Calculated properties

B2NiW2 [P4/mbm, No. 127] was studied in DFT-r2SCAN, where its absorption of a small sphere in water (400 to 700 nm) equals 12 μm²/μm³ and its absorption of a small sphere in water (700 to 1350 nm) equals 4.2 μm²/μm³.

Co3Mn4Ru [Pmmm, No. 47] was studied in DFT-r2SCAN, where its absorption of a small sphere in water (400 to 700 nm) equals 9.3 μm²/μm³ and its absorption of a small sphere in water (700 to 1350 nm) equals 6.4 μm²/μm³.